We ran HSE06 ΔSCF on r²SCAN+rVV10 geometries on a surface Al atom (bonded to F and 4 O, and to Cl of the adsorbate; 1.9 Å below the adsorbate-free surface's top heavy atom) beside intact adsorbed Cl2 on F/a-Al₂O₃ at 7.2 F atoms nm⁻² (adsorbate coverage of 0.90 per nm²) (remark: its lab check passed, but had no case like this; one small patch, and a learned potential made the glass; the surface is metastable, as it has a lower form; its calibration, in a metal, may not carry over) and found that its core-level Al 2p3/2 binding energy (from the vacuum level of the adsorbate-free surface, calibrated to one measured line) is 81.95 eV.

We ran r²SCAN ΔSCF on r²SCAN+rVV10 geometries on an Al atom (bonded to 3 Cl, and to O of the surface) of intact adsorbed AlCl3 on α-quartz SiO₂(101̄0) with 7.6 vicinal ≡Si-OH per nm² (adsorbate coverage of 0.76 per nm²) (remark: its lab check passed, but had no case like this; its calibration, in a metal, may not carry over) and found that its core-level Al 2p3/2 binding energy (from the vacuum level of the adsorbate-free surface, calibrated to one measured line) is 81.01 eV.

When a surface Al atom (bonded to 3 N, and to N of the adsorbate; 1.6 Å below the adsorbate-free surface's top heavy atom; one of 2 alike) beside intact adsorbed Hf(NMe2)4 on AlN(0001) slab with three F adatoms per four first-layer Al atoms (adsorbate coverage of 1.00 per nm²) is calculated with PBEsol ΔSCF on r²SCAN+rVV10 geometries (remark: its lab check passed, but had no case like this; the slab has an unscreened polarization field; partly dissociated, with a bond stretched by over 18%; the slab's own field lowers the top's lines by roughly 0.55 eV against the substrate's; its calibration, in a metal, may not carry over; a bond of the surface opens), the core-level Al 2p3/2 binding energy (from the vacuum level of the adsorbate-free surface, calibrated to one measured line) is 79.91 eV.

We ran PBEsol ΔSCF on r²SCAN+rVV10 geometries on a surface Al atom (bonded to 9 Al, and to Co of the adsorbate; 0.1 Å above the adsorbate-free surface's top heavy atom) beside the adsorbed product of the step Co(C5H5)(CO)* → Co(C5H5)* + CO* (earlier: CoCp(CO)2 dissociates at its bond to CO) on adsorbate-free Al(111) (adsorbate coverage of 0.91 per nm²) (remark: its lab check passed, but had no case like this; the product may have lower forms) and found that its core-level Al 2p3/2 binding energy (from the Fermi level, calibrated to one measured line) is 72.81 eV and its core-level Al 2p3/2 binding-energy shift (relative to the substrate's own line) is 0.17 eV.